At the r2SCAN meta-GGA level, SmRhGe in Pnma shows a 4p-projected electron count per Ge site in the occupied bands of 2.8 and a normalized first moment of the occupied Ge 4p projected density of states about EF of -3.03 eV. At the r2SCAN meta-GGA level, BiInO4 in P2/c shows a 6s-projected electron count per Bi site in the occupied bands of 1.0, a centre of gravity of the occupied Bi 6s states with respect to the top of the valence band of -8.58 eV, a 6p-projected electron count per Bi site in the occupied bands of 1.1, a centre of gravity of the occupied Bi 6p states with respect to the top of the valence band of -3.73 eV, a 5s-projected electron count per In site in the occupied bands of 0.5 and a centre of gravity of the occupied In 5s states with respect to the top of the valence band of -4.63 eV. At the r2SCAN+U level, CrVMo2O6 in R3 shows a 2p-projected electron count per O site in the occupied bands of 5.0 and a centre of gravity of the occupied O 2p states with respect to the top of the valence band of -4.40 eV. At the r2SCAN+rVV10 level, LiSiTe2 in P-1 shows a 3p-projected electron count per Si site in the occupied bands of 2.6, a 5s-projected electron count per Te site in the occupied bands of 1.8, a centre of gravity of the occupied Te 5s states with respect to the top of the valence band of -10.77 eV, a 5p-projected electron count per Te site in the occupied bands of 4.5 and a centre of gravity of the occupied Te 5p states with respect to the top of the valence band of -2.29 eV.